First-principles data

At the LDA level, Ba₂PbF₆ (space group Immm) shows a CBM effective mass of 0.95 m₀.